wurtzite gallium nitride, complex formed by aluminum incorporated on the gallium sublattice and lithium incorporated on the gallium sublattice, charge -1, spin 1/2, about C1 symmetry, nucleus: Ga with 4 N at 1.93 to 1.97 Å, 1.94 Å from the atom with the most spin
functional: r²SCAN on HSE06 geometries
remark: the isotropic part lacks core polarization; in a test radical the isotropic part was over 25% off the all-electron value
⁶⁹Ga isotropic hyperfine coupling: -92.2 MHz
dipolar hyperfine coupling T(⁶⁹Ga) (A∥ = A<sub>iso</sub> + 2T): -0.22 MHz

beta-Ga2O3 (C2/m), Re on Ga's site, charge +2, spin 1, on the Ga site with 6 O at a mean 2.00 Å, about C1 symmetry, nucleus: Ga with 4 O at 1.81 to 1.90 Å, 3.42 Å from the atom with the most spin
functional: PBEsol on HSE06 geometries
remark: the isotropic part lacks core polarization
⁶⁹Ga isotropic hyperfine coupling: 29.3 MHz
dipolar hyperfine coupling T(⁶⁹Ga) (A∥ = A<sub>iso</sub> + 2T): 1.97 MHz